DFT results

TlPbI3 (Cmcm) by DFT (LDA) (remark: doubtful: it includes the strain energy of another functional's geometry) -> formation energy -0.9 eV per atom
Na2GeO3 (Cmc21) by PBE+D3 -> formation energy -1.9 eV per atom
Ni4SiGe3 (Pm) by DFT (LDA) (remark: doubtful: it includes the strain energy of another functional's geometry) -> formation energy -0.4 eV per atom
Ba2Bi (I4/mmm) by PET-OMAD-S (machine-learned potential) -> formation energy -0.8 eV per atom
AlGaSb2 (P3m1) by DFT-PBE (remark: doubtful: it includes the strain energy of another functional's geometry) -> formation energy -0.1 eV per atom
FeNi2 (P-6m2) by PET-OMat-S (machine-learned potential) -> formation energy 0.0 eV per atom
Zr3Nb3Hg2 (R32), 1:1 superlattice by DFT (LDA) -> formation energy -0.1 eV per atom
Nb4AlGaC2 (P-3m1), 2 + 2 superlattice by DFT-PBE -> formation energy -0.6 eV per atom
In3GaTe2Se2 (P3m1) by rev-vdW-DF2 -> formation energy -0.4 eV per atom
Na6ZnSn2 (C2/m) by DFT-r2SCAN (remark: doubtful: it includes the strain energy of another functional's geometry) -> formation energy -0.2 eV per atom
HfZrW2N4 (P-6m2), 1:1 superlattice by revPBE (remark: doubtful: it includes the strain energy of another functional's geometry) -> formation energy -0.7 eV per atom
SrPtAl (P-6m2) by DFT-PBEsol -> formation energy -0.8 eV per atom
ZrTiCl8 (P2), 1 + 1 superlattice by DFT (LDA) -> formation energy -1.9 eV per atom
ScInB2O6 (R32), 2:2 superlattice by DFT (LDA) (remark: doubtful: it includes the strain energy of another functional's geometry) -> formation energy -2.8 eV per atom
Na2Ag2TeSe (P4/nmm), 2:2 superlattice by DFT-PBEsol -> formation energy -0.6 eV per atom
W2N (R-3m) by r²SCAN+rVV10 -> formation energy -0.2 eV per atom [observed: W2N (face-centred cubic, Fm-3m): formation enthalpy = -17.2 kcal/mol, or -0.249 eV/atom]
AlInGa2Sb4 (P222), 1:1 superlattice by PET-OMat-S (machine-learned potential) -> formation energy 0.0 eV per atom
NbSiCSn (Pmn2_1) by DFT-PBEsol -> formation energy 0.2 eV per atom
IrO2, freestanding sheet by r²SCAN+D3(BJ) -> formation energy -0.6 eV per atom
Ba2ZrTiO6 (Pmm2) by DFT-PBEsol -> formation energy -3.3 eV per atom
KNaLi2Cl2I2 (R3m), 1:1 superlattice by PW91 (remark: doubtful: it includes the strain energy of another functional's geometry) -> formation energy -1.6 eV per atom
TlGaSeTe, freestanding sheet by SevenNet-0 (machine-learned potential) (remark: doubtful: it includes the strain energy of another functional's geometry) -> formation energy -0.2 eV per atom
Na2GaAlO4 (P-3m1) by MS2 (remark: doubtful: it includes the strain energy of another functional's geometry) -> formation energy -1.9 eV per atom
Cs2IBr (Pmmm), 3:3 superlattice by PET-OMat-S (machine-learned potential) -> formation energy -1.8 eV per atom